| formula | system | theory | remark | relative enthalpy at 298 K (vs. separated reactants) [kJ/mol] |
|---|---|---|---|---|
| pre-reaction complex of the gas-phase ligand exchange TaBr₅ + AlI₃ → TaBr₄I + AlBrI₂ | spin multiplicity 1 | r2SCAN-D4//ωB97X-D3(BJ) | not checked against measurements | -39.0 |
| entrance complex for the HfCl₃ + CH₃Cl abstraction channel of the gas-phase HfCl₄ + CH₃ reaction | 2S+1 = 2 | r2SCAN-D4//ωB97X-D3(BJ) | not checked against measurements; strong spin-orbit coupling is left out | -16.4 |
| complex between the products Ir(NH₂NH)(CO)₃ and CH₃CHCH₂ of the gas-phase Ir(CH₂CHCH₂)(CO)₃ + N₂H₄ protolysis | spin multiplicity 1 | r2SCAN-D4//ωB97X-D3(BJ) | not checked against measurements | -10.9 |
| product complex of the gas-phase ligand exchange Ir(acac)(cod) + BH3 → IrH(cod) + BH2OC(CH3)(CHC(CH3)(O)) | singlet; acac: acetylacetonate, cod: 1,5-cyclooctadiene | PBE0-D3(BJ)//ωB97X-D3(BJ) | not checked against measurements | -160.8 |
| entrance-channel complex of the protolysis TaF₅(g) + (CH₃)₃CNH₂(g) → Ta((CH₃)₃CNH)F₄(g) + HF(g) | spin multiplicity 1 | ωB97M-V//ωB97X-D3(BJ) | not checked against measurements | -146.9 |
| intermediate of the gas-phase ligand exchange Rh(cod)Cp + AlCl3 → Rh(cod)Cl + AlCpCl2 | singlet, with both the old and the new bonds; cod: 1,5-cyclooctadiene | PBE0-D3(BJ)//ωB97X-D3(BJ) | not checked against measurements | -50.2 |
| pre-reaction complex of the gas-phase ligand exchange Nb(CH₃)₃Cl₂ + BH₃ → NbH(CH₃)₃Cl + BH₂Cl | spin multiplicity 1 | PBE0-D3(BJ)//ωB97X-D3(BJ) | not checked against measurements | -151.4 |
| RuCl₂(CO)₂···Si₂H₆ precursor complex on the gas-phase oxidative-addition pathway to Ru(SiH₃)₂Cl₂(CO)₂ | spin multiplicity 1 | PW6B95-D3(BJ)//ωB97X-D3(BJ) | not checked against measurements | -81.3 |